Computed values

Rb2PtC2 in P-3m1, trigonal by r²SCAN → formation energy from the elements -0.2 eV/atom
Ti5CuGa3 in P6_3/mcm, hexagonal by r2SCAN, from the optical spectrum → plasma frequency of the conduction electrons 2.16 eV